Computed values

orthorhombic Zr₃NbZn₂ (Cmmm, orthorhombic) / r2SCAN meta-GGA / reflectance (450 nm): 56 % / reflectance (550 nm): 55 % / reflectance (633 nm): 52 % / reflectance (650 nm): 52 %
monoclinic LiAgF₄ (C2/c, monoclinic) / r2SCAN meta-GGA / energy above hull: 0.0 meV/atom / cohesive energy: 3.22 eV/atom / density: 4.41 g/cm³
monoclinic LiPa₂O₅ (C2/c, monoclinic) / r2SCAN meta-GGA / net moment: 0.12 μB per atom
tetragonal La₂RhPd₃P₄ (P4̄m2, tetragonal) / r2SCAN meta-GGA / reflectance (450 nm): 43 % / reflectance (550 nm): 44 % / reflectance (633 nm): 47 % / reflectance (650 nm): 47 %
orthorhombic KUTaO₆ (Imma, orthorhombic) / r2SCAN meta-GGA / electron mass (along b): 9.4 m_e
rhombohedral SrYS₂ (R3̄m, rhombohedral) / r2SCAN meta-GGA / plasma frequency: 4.46 eV / rms Fermi velocity: 7.14 ×10⁵ m/s / resistivity times mean free path: 18.3 ×10⁻¹⁶ Ω m² / lowest plasma frequency: 3.92 eV / highest plasma frequency: 4.70 eV / resistivity times mean free path along best axis: 16.7 ×10⁻¹⁶ Ω m²
triclinic Bi₂HgF₁₂ (P1̄, triclinic) / r2SCAN+rVV10 / electron mass (at 17° from the normal to the ac plane): 0.65 m_e / electron mass (at 11° from a): 0.70 m_e / electron mass (at 5° from the normal to the ab plane): 0.71 m_e
monoclinic Mg₂ZnInGa (P2₁/m, monoclinic) / r2SCAN meta-GGA / states at the Fermi level: 0.31 per eV per atom